DFT results

Task: estimate the rev-vdW-DF2 result for the band of the O-H stretch of hydrogen-bonded OH bonded to Si (one mode per cell) at the reacting site after the step O-MoOCl3* + NH3 → O-MoOCl2(NH2)* + HCl (earlier: MoOCl4 binds at O-H and loses Cl as HCl) on α-cristobalite SiO2(101) surface with 4.9 single silanol groups per nm² (1.6 nm² cell) (remark: the product may have lower forms).
Answer: mean length of the bonds involved in the stretch 0.990 Å